Simulation summary

At the r2SCAN+rVV10 level, a Bi atom (bonded to 3 Cl) of gaseous bismuth trichloride (BiCl3) (isolated-molecule calculation) shows a shortest Bi–Cl bond length of 2.43 Å and a maximum Bi–Cl bond length of 2.44 Å.